{"formula": "a Ga dangling bond (backed by three As) near the interface of Al2O3 on In0.5Ga0.5As(110)", "case": "1.1 Å into the In0.5Ga0.5As from interface 1, the upper (110) face of In0.5Ga0.5As against Al2O3", "xc": "TASK", "remark": "one site in one model; one charge is only metastable; the same calculation in HSE06 failed its lab check on Si and SiC", "+1/0 CTL relative to the In₀.₅Ga₀.₅As VBM [eV]": 0.91, "+1/-1 CTL relative to the In₀.₅Ga₀.₅As VBM [eV]": 0.87, "0/-1 CTL relative to the In₀.₅Ga₀.₅As VBM [eV]": 0.84}